Q: What does HSE06 give for Al-site As in corundum (alumina) (lowest-energy configuration for each charge state) (remark: not checked against measurements)?
A: The (2+/0) CTL above the VBM is 3.75 eV, the pressure coefficient of ε(+2/0) − E_V is 21 meV/GPa and the linear pressure coefficient of E_CBM − ε(+2/0) is 31 meV/GPa.

Q: What does r2SCAN with HSE06 band edges give for C-site Li in zinc-blende silicon carbide (remark: an unsure finite-size correction)?
A: The (3+/2+) CTL above the VBM is 1.38 eV and the (3+/2+) CTL below the CBM is 0.85 eV.

Q: What does HSE06 give for Si-site Nb in β-silicon nitride (P63/m) (total magnetic moment 1 μB for q = 0 and 2 μB for q = -1)?
A: The (0/-) CTL above the VBM is 3.90 eV and the (0/-) CTL below the CBM is 1.87 eV.

Task: estimate the r2SCAN+rVV10 result for substrate-free 1L 1T-PtSe2 containing an intralayer H interstitial (remark: the same atoms are lower as another defect; such values missed their lab check).
Answer: (+/0) CTL above the VBM -0.15 eV, (+/0) CTL below the CBM 1.72 eV and ε(+1/0) − E_vac -6.10 eV

Q: What does r2SCAN give for interstitial Ru in amorphous Al3O3N (mean of per-cell minimum-energy sites) (remark: not checked against measurements; a learned potential made the glass)?
A: The (4+/3+) CTL above the VBM is 0.07 eV, the (3+/2+) CTL above the VBM is 0.81 eV, the (2+/+) CTL above the VBM is 1.68 eV, the (+/0) CTL above the VBM is 2.39 eV and the (0/-) CTL above the VBM is 3.07 eV.

Task: estimate the G0W0 from r2SCAN + r2SCAN+rVV10 relaxation energies result for Ru in an interstitial position in 2H-molybdenum diselenide (remark: a lower state may be missing; less sure for a partly filled d or f shell; a charge may not be stable; not converged with the cell's size; not checked against measurements).
Answer: (-/2-) CTL above the VBM 1.18 eV

Task: estimate the r2SCAN with HSE06 band edges + a polaron self-interaction correction result for Ga-site Zn in Al7GaN8 (Cm) (atomically ordered alloy) (remark: the host's gap may be too narrow; this method missed its lab check).
Answer: (0/-) CTL above the VBM 1.25 eV and (0/-) CTL below the CBM 3.98 eV

Task: estimate the r2SCAN+rVV10+SOC result for 1T-SnS2 (monolayer, free-standing), defect: F adatom (remark: the same atoms are lower as another defect; one charge is never the lowest in HSE06 (negative U); such values missed their lab check).
Answer: (+/0) CTL above the VBM 1.00 eV, (+/0) CTL below the CBM 0.95 eV, ε(+1/0) − E_vac -6.11 eV, (0/-) CTL above the VBM 1.10 eV, (0/-) CTL below the CBM 0.86 eV and ε(0/-1) − E_vac -6.01 eV

Q: What does DD-RSH-CAM give for Al-site La in aluminum arsenide (remark: less sure for a partly filled d or f shell)?
A: The (+/0) CTL above the VBM is 0.50 eV and the (+/0) CTL below the CBM is 1.74 eV.

Task: estimate the dielectric-dependent range-separated hybrid r2SCAN result for Cl on O's site in free-standing monolayer SnO (remark: the same atoms are lower as another defect; such values missed their lab check).
Answer: (+/0) CTL above the VBM 3.05 eV, (+/0) CTL below the CBM 2.57 eV, ε(+1/0) − E_vac -4.01 eV, (0/-) CTL above the VBM 3.58 eV, (0/-) CTL below the CBM 2.04 eV and ε(0/-1) − E_vac -3.47 eV

Q: What does DD-RSH-CAM give for O-site N in hafnium oxide (P42/nmc) (remark: this method missed its lab check)?
A: The (+/-) CTL above the VBM is 3.02 eV and the (+/-) CTL below the CBM is 4.30 eV.

Task: estimate the HSE06 result for a vacancy–Al defect pair (V_{O}–Al_{Sn}) in cassiterite (tin dioxide) (lowest-energy configuration for each charge state) (remark: its two charges lie on unlike sites or axes; not checked against measurements).
Answer: (2+/+) CTL above the VBM 0.08 eV, pressure coefficient of ε(+2/+1) − E_V -9 meV/GPa and linear pressure coefficient of E_CBM − ε(+2/+1) 64 meV/GPa

Q: What does r2SCAN with HSE06 band edges + a hydrogenic model with r2SCAN's band mass give for Zn-site Sb in inverse spinel zinc orthostannate (P4122) (4c Wyckoff site, 4 O neighbors, mean distance 1.99 Å) (remark: the host's gap may be too narrow)?
A: The (+/0) CTL above the VBM is 3.24 eV and the (+/0) CTL below the CBM is 0.03 eV.

Task: estimate the r2SCAN+rVV10 with HSE06 band edges + a polaron self-interaction correction result for In-site Sr in indium phosphide (remark: may be too deep; a charge may not be stable; this method missed its lab check).
Answer: (0/-) CTL above the VBM 0.47 eV and (0/-) CTL below the CBM 0.95 eV

Q: What does HSE06 + a hydrogenic model with r2SCAN's band mass give for P-site C in zinc-blende aluminum phosphide (remark: not checked against measurements)?
A: The (0/-) CTL above the VBM is 0.14 eV and the (0/-) CTL below the CBM is 2.14 eV.

Q: What does HSE06 give for Si in an interstitial position in aluminum nitride (remark: a lower state may be missing; the host's gap may be too narrow; this method missed its lab check)?
A: The (2+/0) CTL above the VBM is 3.75 eV, the (2+/0) CTL below the CBM is 1.85 eV, the (0/-) CTL above the VBM is 3.96 eV, the (0/-) CTL below the CBM is 1.64 eV, the (-/2-) CTL above the VBM is 4.65 eV and the (-/2-) CTL below the CBM is 0.95 eV.

Task: estimate the PBEsol on r2SCAN geometries result for interstitial Cu in amorphous Si2N2O (mean of per-cell minimum-energy sites) (remark: not checked against measurements; a learned potential made the glass; the guest binds to a flaw of the glass in some cells; inside a band).
Answer: (2+/+) CTL above the VBM -0.82 eV

Q: What does G0W0 from r2SCAN + r2SCAN relaxation energies give for Cr in an interstitial position in rhombohedral barium titanate (remark: a lower state may be missing; less sure for a partly filled d or f shell; an unsure finite-size correction; the carriers may be the host's own; a charge may not be stable; the host's gap is unsure; not converged with the cell's size; not checked against measurements)?
A: The (6+/5+) CTL above the VBM is 0.22 eV.

Q: What does r2SCAN+rVV10 give for 1T-HfS2 (monolayer, free-standing), defect: Pd adatom (remark: such values missed their lab check)?
A: The (+/0) CTL above the VBM is 0.00 eV, the (+/0) CTL below the CBM is 1.62 eV and the ε(+1/0) − E_vac is -6.71 eV.

Q: What does r2SCAN+rVV10 with HSE06 band edges give for interstitial C in In3AlAs4 (P-43m) (an ordered alloy) (remark: a lower state may be missing; spin-orbit coupling matters here, and is left out)?
A: The (+/0) CTL above the VBM is 0.63 eV and the (+/0) CTL below the CBM is 0.41 eV.

Q: What does HSE06 give for a-In-Ga-Zn-O (In:Ga:Zn = 3:1:2) containing an O_i defect (at a site where it rests at charge 0 as a peroxide ion, with O bonded to Zn at 2.02 Å, and O bonded to Zn at 1.93 Å, Ga at 1.98 Å, In at 2.39 Å) (remark: a learned potential made the glass; not checked against measurements, and a related check on crystals missed; one site in one model)?
A: The (0/2-) CTL above the VBM is 1.38 eV.

Q: What does DD-r2SCAN give for Ir in an interstitial position in gallium nitride (total magnetic moment 1 μB for q = 0 and 0 μB for q = -1)?
A: The (0/-) CTL above the VBM is 2.83 eV and the (0/-) CTL below the CBM is 0.86 eV.

Task: estimate the HISS result for Tc on Ga's site in β-Ga2O3 (C2/m) (on the Ga site with 6 O neighbours at a mean 2.00 Å, net spin 2 μB at charge +2 and 3 μB at charge +1) (remark: this method missed its lab check).
Answer: (2+/+) CTL above the VBM 1.09 eV and (2+/+) CTL below the CBM 4.30 eV

Task: estimate the HSE06 result for a vacancy of W in free-standing monolayer 2H-WSe2 (remark: such values missed their lab check).
Answer: (+/0) CTL above the VBM 0.13 eV, (+/0) CTL below the CBM 1.95 eV, ε(+1/0) − E_vac -5.35 eV, (0/-) CTL above the VBM 1.10 eV, (0/-) CTL below the CBM 0.97 eV and ε(0/-1) − E_vac -4.37 eV